DFT results

1. Co3NiAlGe3 (R3): r²SCAN increase in Raman shift of the highest-energy Raman-allowed mode under a linear compression of 1% 17.5 1/cm
2. YMn4Ga4Al4 (I4/mmm), wavelength: 555, thickness: 10: r²SCAN b* 3, C* (CIE L*C*h) 3, integrated solar absorptance A_sol of an optically flat surface 41 %, light transmittance τv of a layer of thickness 10 nm under daylight illumination 21.3 %
3. L12 ZrAl3: phonons alone in r2SCAN, at 300 K electron MFP at 300 K (r²SCAN, incl. SOC correction if any) 10.3 nm, phonon contribution to the electrical resistivity at 300 K at the r2SCAN level, with any spin-orbit coupling (SOC) correction included 9.93 μΩ cm
4. LuGaO3 (P63cm), temperature: 300, mass of: Lu, mass: 69.7: Boltzmann equation in r2SCAN, with Lu's mass set to 69.7 coherence fraction κC/(κP + κC) at 300 K from r2SCAN BTE calculations with one element's mass modified 5.04 %, 4-phonon to total scattering rate ratio τ_4ph⁻¹/τ_tot⁻¹ for heat-carrying modes with one element's mass rescaled (phonon BTE, r2SCAN, 300 K) 2.8 %, phonon mean free path at 50% cumulative lattice thermal conductivity at 300 K (BTE, r2SCAN, one element's mass changed) 122.4 nm, a-axis lattice thermal conductivity κ_lat at 300 K with mass substitution on one element (r2SCAN, phonon BTE) 14.04 W/m-K, b-direction κph at 300 K from the Peierls–Boltzmann equation at the r²SCAN level, with one element assigned a different atomic mass 14.04 W/m-K, c-axis lattice thermal conductivity at 300 K from the Boltzmann transport equation in r2SCAN with the atomic mass of one element altered 19.16 W/m-K
5. Ba3Pt2Zn2As4 (0001) (P-3m1): r²SCAN work function 4.94 eV
6. K4BeAs2 (R-3m): HSE net magnetization 0.00 Bohr magnetons per atom
7. Bi3InTe4 (R-3m): r2SCAN+rVV10 shear modulus G 13 GPa, Young's modulus E 35 GPa
8. HfSb (Cmcm): vdW-DF-cx formation enthalpy -0.59 eV/atom
9. SrCaPb (Pnma): r2SCAN's bands fitted to HSE06's (with spin-orbit coupling) E_CBM − E_VBM of the bands used (HSE06+SOC) 0.40 eV
10. NaAg4Ga2 (I4/mmm): r²SCAN shear modulus G 18 GPa, Young's modulus E 49 GPa
11. Sr3CdO4 (Pm-3m): HSE calculated minimum direct band gap 2.13 eV, calculated band-gap energy (incl. SOC) 1.84 eV
12. Sr6BiAl(BO3)6 (3-2-12) (R-3): r²SCAN VBM depth below vacuum 5.27 eV